Computed values

Formula & Space group & System & Theory & Remark & Result \\
\hline
CdCuPt2 & #99 & - & PBEsol & - & elastic stiffness constant C13 161.4 GPa; elastic stiffness constant C33 208.7 GPa; elastic stiffness constant C44 80.37 GPa; direction-averaged Drude plasma frequency 6.470 eV; unscreened plasma energy in the basal plane 6.844 eV; unscreened plasma frequency along c 5.647 eV \\
Rb4H2O2BrCl & Pm & - & LDA & - & energy of mixing ΔE_mix (reference states: Rb2HOBr and Rb2HOCl, both in space group P21/m) 2.384 meV atom⁻¹ \\
C2SnV3 & #194 & with the lattice vectors of V3AlC2 & PBEsol & - & electronic DOS in a window of about ±0.4 eV centered on the Fermi energy 0.705 states/eV per atom \\
As2Ge2HfZr & #99 & - & HSE12s & doubtful & electronic DOS in a window of about ±0.2 eV centered on the Fermi energy 0.289 states/eV per atom \\